compound & system & method & remark & result \\
\hline
reaction Ni(CH2CHCH2)(Cp)* → Ni(Cp)* + CH2CHCH2* on Ni/Si-terminated NiSi(111) precovered with 2.6 H per nm² & 1.16 nm² cell & r2SCAN+rVV10//rev-vdW-DF2 & the same calculation in rev-vdW-DF2 missed its lab check on clean surfaces' barriers; the barrier may be too high, as the path starts above the reactants' lowest state; the layer rearranges into a higher form than its reference, and a lower one may exist & apparent activation energy relative to the gas-phase reactant -0.52 eV; change in apparent activation energy relative to the clean surface, both measured from the gas phase 1.14 eV \\
the reaction SiH3N(CH3)2* → SiH2N(CH3)2* + H* on Si-terminated PtSi(011) (axes b < a < c) precovered with 3.8 N(CH3)2 per nm² & 1.58 nm² cell & rev-vdW-DF2 & this method missed its lab check on clean surfaces' barriers; any barrier to entering the layer is left out & apparent activation energy relative to the gas-phase reactant -0.11 eV \\
reaction Ru(EtCp)2* → Ru(EtCp)* + (EtCp)* on Al-terminated RuAl(100) precovered with 13.6 H per nm² & 1.61 nm² cell & RPBE//rev-vdW-DF2 & any barrier to entering the layer is left out; DFT didn't follow the whole path & apparent activation energy relative to the gas-phase reactant 1.58 eV \\
conversion of surface-bound Mo(N(CH$_3$)$_2$)4 into Mo(CH$_3$NCH$_2$)(N(CH$_3$)$_2$)3* and an adsorbed H atom on a (110) molybdenum surface with a coadsorbed CO layer of 9.1 per nm² & 1.75 nm² cell & optB88-vdW//rev-vdW-DF2 & the same calculation in rev-vdW-DF2 missed its lab check on clean surfaces' barriers; any barrier to entering the layer is left out & apparent activation energy relative to the gas-phase reactant -2.65 eV \\
the reaction SiH3CH3* → SiH2CH3* + H* on Si-terminated NiSi2(111) precovered with 1.7 PF3 per nm² & 1.15 nm² cell & RPBE//rev-vdW-DF2 & - & apparent activation energy relative to the gas-phase reactant 1.24 eV; change in apparent activation energy relative to the clean surface, both measured from the gas phase 0.22 eV \\
reaction Ru(PhEt)(chd)* → Ru(PhEt)* + chd* on Ru(0001) precovered with 7.5 O per nm² & 1.59 nm² cell, PhEt: ethylbenzene, chd: 1,3-cyclohexadiene & optB88-vdW//rev-vdW-DF2 & the same calculation in rev-vdW-DF2 missed its lab check on clean surfaces' barriers; the path may rise further; any barrier to entering the layer is left out; only an estimate, as no saddle converged & apparent activation energy relative to the gas-phase reactant -0.42 eV \\
the reaction HCOOH* → HCO* + OH* on Rh(111) precovered with 1.9 (MeCp) per nm² & 1.57 nm² cell & optB88-vdW//rev-vdW-DF2 & the same calculation in rev-vdW-DF2 missed its lab check on clean surfaces' barriers; any barrier to entering the layer is left out & apparent activation energy relative to the gas-phase reactant -0.37 eV \\
TaBr$_5$* → TaBr$_4$* + Br* step on Al$_3$Ta(110) with Al termination and 7.2 Br per nm² preadsorbed & 1.4 nm² cell & r2SCAN+rVV10//rev-vdW-DF2 & the same calculation in rev-vdW-DF2 missed its lab check on clean surfaces' barriers; the layer has a lower arrangement that the search missed; the surface itself rearranges; the layer rearranges into a higher form than its reference, and a lower one may exist; may include a further rebuilding of the surface; only an estimate, as no saddle converged & apparent activation energy relative to the gas-phase reactant 0.46 eV \\
elementary step SiH$_3$N(CH$_3$)$_2$* → SiH$_2$N(CH$_3$)$_2$* + H* on CoSi(100) (Co/Si termination, CO precoverage 3.4 nm⁻²) & 1.17 nm² cell & rev-vdW-DF2 & this method missed its lab check on clean surfaces' barriers & apparent activation energy relative to the gas-phase reactant -2.14 eV \\
dissociation of adsorbed SiCl$_2$F$_2$ into adsorbed SiCl$_2$F and F on the Co/Si-terminated CoSi$_2$(110) surface & - & RPBE//rev-vdW-DF2 & DFT didn't follow the whole path & apparent activation energy relative to the gas-phase reactant 1.48 eV \\
the reaction SiBr2* → SiBr* + Br* on Si-terminated NbSi2(10-12) precovered with 15.6 Si per nm² & 1.53 nm² cell & optB88-vdW//rev-vdW-DF2 & the same calculation in rev-vdW-DF2 missed its lab check on clean surfaces' barriers; the layer has a lower arrangement that the search missed; the surface itself rearranges; the layer is metastable & apparent activation energy relative to the gas-phase reactant -2.56 eV; change in apparent activation energy relative to the clean surface, both measured from the gas phase -0.60 eV \\
reaction Ru(CO)4* → Ru(CO)3* + CO* on Ru/Si-terminated CsCl-type RuSi(110) precovered with 4.1 CO per nm² & 0.97 nm² cell & r2SCAN+rVV10//rev-vdW-DF2 & the same calculation in rev-vdW-DF2 missed its lab check on clean surfaces' barriers; the barrier may be too high, as the path starts above the reactants' lowest state; the saddle has no imaginary mode on a rigid slab & apparent activation energy relative to the gas-phase reactant -3.24 eV \\
reaction SiHCl3* → SiCl3* + H* on Si-terminated MnP-type RhSi(011) (axes b < a < c) precovered with 3.8 PF3 per nm² & 1.58 nm² cell & RPBE//rev-vdW-DF2 & - & apparent activation energy relative to the gas-phase reactant 1.44 eV \\
the reaction HCHO* → CH2* + O* on Ir(111) precovered with 2.9 CH2CHCH2 per nm² & 1.03 nm² cell & optB88-vdW//rev-vdW-DF2 & the same calculation in rev-vdW-DF2 missed its lab check on clean surfaces' barriers; any barrier to entering the layer is left out & apparent activation energy relative to the gas-phase reactant 0.03 eV \\
reaction Cu(P(CH3)3)(acac)* → Cu(CH3C(O)CHC(CH2)O)(P(CH3)3)* + H* on Al-terminated θ-CuAl2(001) precovered with 1.6 acac per nm² & 1.83 nm² cell, acac: acetylacetonate & RPBE//rev-vdW-DF2 & the surface itself rearranges; any barrier to entering the layer is left out & apparent activation energy relative to the gas-phase reactant 0.72 eV \\
H$_2$(ads) → 2 H(ads) on Si-terminated TaSi$_2$(10$\bar{1}$2), Cl precoverage 9.2 nm⁻² & 1.53 nm² cell & RPBE//rev-vdW-DF2 & the layer has a lower arrangement that the search missed; the surface itself rearranges; counts from the reactant's rearranged layer; the top may be too high, as its layer is in a higher form than the reactant's; may include a further rebuilding of the surface; the layer is metastable; getting through the layer probably has a higher barrier & apparent activation energy relative to the gas-phase reactant 0.69 eV \\